Relaxed structures from a DFT study of SiMe3(NMe2) adsorbed on a free monolayer of MoSe2

They can include metastable forms and reference structures, such as a clean host or a free molecule. Learned potentials proposed many of the starting structures, and made any amorphous part.

A slab (C5H15Mo16NSe32Si), relaxed in r2SCAN+rVV10 with the first atom held:
70
Lattice="13.2216 0 0 -6.6108 11.4502 0 0 0 24" pbc="T T F"
Se 1.653 0.954 5
Se 4.959 0.952 5
Se 8.265 0.953 5
Se 11.57 0.953 5.002
Se 0 3.817 5.002
Se 3.305 3.816 4.997
Se 6.614 3.816 4.997
Se 9.919 3.817 5.002
Se -1.651 6.679 5.004
Se 1.652 6.679 5.001
Se 4.96 6.68 4.997
Se 8.267 6.679 5
Se -3.304 9.541 5.003
Se 0.001 9.541 5.003
Se 3.307 9.542 5
Se 6.611 9.543 4.999
Mo 0.002 1.908 6.658
Mo 3.307 1.908 6.654
Mo 6.611 1.908 6.654
Mo 9.916 1.908 6.657
Mo -1.651 4.77 6.66
Mo 1.654 4.771 6.657
Mo 4.96 4.769 6.651
Mo 8.265 4.771 6.657
Mo -3.304 7.633 6.659
Mo 0.002 7.633 6.66
Mo 3.306 7.634 6.654
Mo 6.614 7.634 6.654
Mo -4.958 10.495 6.657
Mo -1.651 10.495 6.659
Mo 1.656 10.495 6.657
Mo 4.959 10.493 6.659
Se 1.657 0.955 8.312
Se 4.96 0.956 8.312
Se 8.262 0.955 8.312
Se 11.57 0.955 8.312
Se 0.002 3.816 8.315
Se 3.309 3.817 8.311
Se 6.61 3.817 8.311
Se 9.916 3.816 8.315
Se -1.651 6.679 8.316
Se 1.656 6.679 8.315
Se 4.96 6.677 8.303
Se 8.263 6.679 8.314
Se -3.306 9.542 8.316
Se 0.004 9.542 8.316
Se 3.308 9.538 8.316
Se 6.611 9.539 8.315
H 3.282 11.403 10.742
H 6.595 11.413 10.761
H 3.795 7.288 10.932
H 6.199 7.346 10.913
H 2.876 8.663 11.547
H 7.06 8.761 11.52
N 4.964 8.916 11.565
C 3.785 8.076 11.694
C 6.183 8.132 11.677
C 3.381 11.376 11.828
C 6.456 11.428 11.844
H -0.249 1.023 12.15
H 10.025 0.96 12.182
H 2.475 10.923 12.236
H -5.856 11.036 12.304
Si 4.931 10.475 12.351
H 3.718 7.578 12.676
H 6.285 7.635 12.656
C 4.922 10.295 14.218
H 4.046 9.739 14.561
H 5.81 9.765 14.572
H 4.905 11.27 14.712
